Ti<sub>4</sub>Pd<sub>4</sub>Au<sub>3</sub> (I4/mmm)
functional: r2SCAN+SOC
remark: doubtful: it includes the strain energy of another functional's geometry
heat of formation: -0.62 eV atom⁻¹

ScTiHf<sub>2</sub>Pd<sub>12</sub> (I4/mmm)
functional: vdW-DF2
remark: doubtful: it includes the strain energy of another functional's geometry
heat of formation: -0.68 eV atom⁻¹

TiTa5W6 (Immm)
functional: TM
remark: doubtful: it includes the strain energy of another functional's geometry
heat of formation: -0.06 eV atom⁻¹

LaScTiIr<sub>2</sub> (I-4m2)
functional: HSE
remark: doubtful: it includes the strain energy of another functional's geometry
heat of formation: -0.87 eV atom⁻¹

Ti<sub>4</sub>RhCo (P4/mmm)
functional: DFT-LDA
remark: doubtful: it includes the strain energy of another functional's geometry
heat of formation: -0.47 eV atom⁻¹

Ir<sub>3</sub>RhIn<sub>4</sub> (I4/mmm)
functional: r²SCAN
heat of formation: -0.22 eV atom⁻¹

Pt<sub>5</sub>Ga<sub>3</sub> (Pbam)
functional: GGA-PBEsol
heat of formation: -0.58 eV atom⁻¹

beta-ZrSi
functional: HSE
remark: doubtful: it includes the strain energy of another functional's geometry
heat of formation: -1.03 eV atom⁻¹
measured: ZrSi (B27, Pnma): formation enthalpy = -35.3 kcal/mol (298 K)

Zr<sub>3</sub>MoVRuSi<sub>3</sub> (Pm)
functional: rSCAN
remark: doubtful: it includes the strain energy of another functional's geometry
heat of formation: -0.82 eV atom⁻¹

Cs7NaTe8 (Cm)
functional: vdW-DF-cx
remark: doubtful: it includes the strain energy of another functional's geometry
heat of formation: -1.02 eV atom⁻¹

Ca<sub>6</sub>Cu<sub>6</sub>AsP<sub>3</sub>Sb<sub>2</sub> (P-6)
functional: N12
remark: doubtful: it includes the strain energy of another functional's geometry
heat of formation: -0.66 eV atom⁻¹

RbSb<sub>2</sub> (C2/m)
functional: DFT-LDA
remark: doubtful: it includes the strain energy of another functional's geometry
heat of formation: -0.29 eV atom⁻¹

Cr3WMo2C6 (P3m1)
functional: optB86b-vdW
remark: doubtful: it includes the strain energy of another functional's geometry
heat of formation: -0.12 eV atom⁻¹

SrMgAg (P4/nmm)
functional: PET-OMat-S (machine-learned potential)
heat of formation: -0.26 eV atom⁻¹

ordered Mg<sub>0.4</sub>Cd<sub>0.6</sub>S (R-3m)
functional: SevenNet-l3i5 (machine-learned potential)
heat of formation: -0.85 eV atom⁻¹

ordered Hf<sub>0.75</sub>Ti<sub>0.25</sub>P (P3m1)
functional: r2SCAN-L
remark: doubtful: it includes the strain energy of another functional's geometry
heat of formation: -1.32 eV atom⁻¹